DFT results

CuVO3 (Fmmm) by r2SCAN+rVV10 → ε_s 10.5
Pd3GaAl5 (P3m1) by r2SCAN → E_f -0.60 eV per atom
SrTiN2 (P4/nmm) by r2SCAN → average electron effective mass 0.34 m_0
Li2CaHfF8 (I-4) by r2SCAN → ε_s 7.6
CuHS (P-3m1) by HSE06 → theoretical smallest direct gap 1.49 eV
Lu3Sc2Ga3O12 garnet by r2SCAN (remark: without LO-TO splitting) → top zone-centre optical mode 749 cm-1
Ca3Pt2AuAs3 (P-6m2) by r2SCAN+rVV10 → max. eigenvalue of the ω_p tensor 5.22 eV, plasma frequency spread Δω_p (max − min) 4.23 eV
Rb4Au3Cl (Im-3m) by r2SCAN with spin-orbit coupling → valley splitting at the valence band maximum (r2SCAN) 0.000 meV
LiSrLaCl6 (P3) by r2SCAN+rVV10 → min. optical phonon freq. (Γ point) 84 cm-1, highest Γ-point phonon frequency including LO–TO splitting 278 cm-1, average frequency ω_avg of the polar lattice vibrations 126 cm-1
Ga2SnBr4 (C2/m) by r2SCAN+rVV10 → magnetization M 0.00 μB per atom
MgGaI3 (R-3) by an optimally tuned hybrid (PBE-based, with a spin-orbit correction) → theoretical difference between the minimum direct gap and the fundamental gap with the optimally tuned hybrid functional 0.27 eV
Li2Hg3PbBi4 (P4/mmm) by r2SCAN → E_f -0.11 eV per atom
CaAs2O6 (P-31m) by r2SCAN → average electron effective mass 0.49 m_0
RbLiBeF4 (F-43m) by r2SCAN (remark: without LO-TO splitting) → top zone-centre optical mode 821 cm-1
Na3Mg (Pm-3m) by r2SCAN → density 1.19 g/cm³, energy above the convex hull of competing phases 99 meV/atom, cohesion energy 1.14 eV per atom, DOS(E_F) 0.45 per eV per atom
MgWB4 (Immm) by r2SCAN → theoretical band gap 0.00 eV